Calculated properties

Ni2Mo3O8 (space group P63mc), neutral O vacancy (next to 3 Mo), 26-atom cell, from the pure elements
functional: r2SCAN+rVV10
formation energy: 4.9 eV